DFT results

Within ωB97X-D3(BJ), gaseous La(SMe)3⁺ (doublet, cation of: tris(methanethiolato)lanthanum) is found to have a length of the shortest bond between central La and ligand S of 2.584 Å, a longest centre–ligand distance r_max(La–S) of 2.736 Å, a smallest S–La–S valence angle of 62 ° and a largest sulfur–lanthanum–sulfur bond angle of 109 °.